DFT results

crystal, case, functional, remark, Bader net atomic charge (NAC) of Zn [e], total Bader charge on the ligands [e], displacement of the Zn atom away from the surface [angstrom], bond length from the Zn atom to its nearest bonded surface atom [angstrom], residual coordination number of the Zn atom to the surface
"fluorinated wurtzite ZnO(10-10), with 11.9 F per nm²", "top Zn atom (originally bonded to 4 F and 1 O) carrying 2 acac (the surface has 2 F fewer), 1.34 nm² cell", r2SCAN+rVV10, "crowded by its periodic images; the surface is metastable, as it has a lower form", 1.39, -1.16, 0.17, 1.93, 2